DFT (r2SCAN) run on TaCoSn (space group P-62m) finished: density = 12.32 g/cm³, mean distance to the nearest neighbour = 2.556 Å, lattice constant a = 6.690 Å, lattice constant c = 3.740 Å, mean distance from the Ta site to its 11 nearest neighbours = 2.874 Å
DFT (PBEsol) run on SnSrBaS4 (space group P21/m) finished: hole mass (harmonic mean over directions) = 0.547 m_e
DFT (PBEsol) run on Al3Cd2 (space group P-3m1) finished: density of states within about 0.2 eV of the Fermi level = 0.376 states/eV per atom
RPA@PBEsol run on Co2AlSi (space group Fm-3m), spins ferromagnetic (remark: doubtful: it includes the strain energy of another functional's geometry) finished: formation energy = -0.42 eV per atom
MS-PBEl run on NbBaS3 (space group Pm-3m), +0.5% biaxial strain in the (001) plane finished: density of states within about 0.2 eV of the Fermi level = 0.286 states/eV per atom, energy relative to the unstrained cell = 0.419 meV/atom, mean in-plane stress, positive in tension = 0.737 GPa
PET-OMat-S+D3(BJ) (machine-learned potential) run on ordered MgSe0.125Te0.875 (space group Pmm2) finished: shear modulus (Hill average) = 10.31 GPa, Young's modulus (Hill average) = 28.39 GPa, Poisson's ratio (Hill average) = 0.377, longitudinal speed of sound in a polycrystal = 3.714 km/s, transverse speed of sound in a polycrystal = 1.652 km/s, elastic Debye temperature = 174.7 K
DFT (PBEsol) run on W3VCrN5 (space group R3m) (remark: not the ground state) finished: calculated band gap = 0.00 eV
DFT (PBEsol) run on Al5CoTi2 (space group P4/mmm) finished: density of states within about 0.2 eV of the Fermi level = 0.604 states/eV per atom, spin polarisation near the Fermi level = -22.70 %, shear modulus (Hill average) = 81.42 GPa, Young's modulus (Hill average) = 200.7 GPa, elastic constant C11 = 232.9 GPa, elastic constant C12 = 56.39 GPa
DFT (r2SCAN) run on Ga2Mn2Si (space group P-3m1), -3% biaxial strain in the (0001) plane, other dimensions held finished: density of states within about 0.2 eV of the Fermi level = 0.416 states/eV per atom, spin polarisation near the Fermi level = -19.90 %, largest spin moment on one atom = 2.346 μB
DFT (PBEsol) run on Pd8MoV (space group P4/m) finished: density of states within about 0.2 eV of the Fermi level = 0.911 states/eV per atom, shear modulus (Hill average) = 86.98 GPa, Young's modulus (Hill average) = 231.1 GPa, elastic constant C11 = 323.5 GPa, elastic constant C12 = 153.4 GPa, elastic constant C13 = 191.9 GPa
DFT (PBEsol) run on Au2Ag3NiIn2 (space group Amm2) finished: elastic Debye temperature = 203.8 K
rev-vdW-DF2 run on Mo2SSe2Te (space group P3m1), +2% biaxial strain in the (0001) plane finished: volume = 21.6 Å³ per atom